{"formula": "trigonal Al₄GaN₆Sc", "sg": "P3m1, trigonal", "xc": "HSE06", "computed widest band gap in the vicinity of the Fermi level [eV]": 3.962, "computed highest occupied to lowest unoccupied eigenvalue gap [eV]": 3.962}